* zinc-blende GaAs (F-43m, cubic), (B_{Ga} + H_{i}) complex, charge -1, C3v symmetry, local vibrational mode: the 4th highest of 4: DFT (r2SCAN) isotope shift of the harmonic wavenumber (D in place of the defect's H) -12.8 cm-1, harmonic H/D wavenumber ratio (D in place of the defect's H) 1.035, isotope shift of the harmonic wavenumber (¹⁰B in place of ¹¹B at the defect's B) 15.7 cm-1
* wurtzite GaN, (Li_{Ga} + Si_{Ga}) complex, charge 0, Cs symmetry, local vibrational mode: the 7th highest of 11, in a phonon gap: DFT (r2SCAN) (remark: its lab check passed, but had no case like this) isotope shift of the harmonic wavenumber (³⁰Si in place of ²⁸Si at the defect's Si) -6.5 cm-1, isotope shift of the harmonic wavenumber (⁶Li in place of ⁷Li at the defect's Li) 0.6 cm-1, isotope shift of the harmonic wavenumber (¹⁵N in place of ¹⁴N at an N 1.79 Å from the defect's Si) -1.6 cm-1